When Pt2NbS2Se4 [P3m1] is calculated with HSE, the calculated band gap Eg is 0.00 eV.
We ran HSE on PtMgBaGe2 [I-4m2] and found that its calculated band gap Eg is 0.00 eV.
We ran HSE on B4P2AsSb [P3m1] and found that its calculated band gap Eg is 0.88 eV.
When GaIn3YN5 [R3m] (on the lattice of ScIn3GaN5) is calculated with HSE, the calculated band gap Eg is 1.44 eV.
When MoNb [Fd-3m] (on the lattice of VMo) is calculated with HSE, the calculated band gap Eg is 0.00 eV.
We ran HSE on ZnCd2MgO4 [R3m] (+1.8% shear strain between [0001] and [11-20]) and found that its calculated band gap Eg is 1.54 eV.
When HfAg2BaSe3S [P1] is calculated with r²SCAN, the calculated band gap Eg is 1.28 eV.
When TiRe [Pm-3m] is calculated with vdW-DF3-opt2, the calculated band gap Eg is 0.00 eV.
When Lu2CaO4 [Cmcm] is calculated with DD-PBE0+SOC, the calculated band gap Eg is 5.51 eV.
We ran HSE on Zn5Cu4 [I4/mmm] (on the lattice of Au5Cu4) (remark: doubtful: it relaxed to a cell whose proportions differ from the given one's by over 8%) and found that its calculated band gap Eg is 0.00 eV.
When Sn3In3Sr2BaH3 [R3] is calculated with PBE0+SOC, the calculated band gap Eg is 1.25 eV.
When Pb3CdSeTe3 [R3m] is calculated with HSE, the calculated band gap Eg is 0.88 eV.
When Mo2H [I4_1/amd] is calculated with GGA-PBEsol, the calculated band gap Eg is 0.00 eV.
When Pb3RhLa [I4mm] is calculated with HSE, the calculated band gap Eg is 0.00 eV.
We ran GGA-PBEsol on RbBrF [I4/mmm] and found that its calculated band gap Eg is 2.25 eV.
We ran r²SCAN on SrZnTeO5 [C2/c] and found that its calculated band gap Eg is 2.50 eV.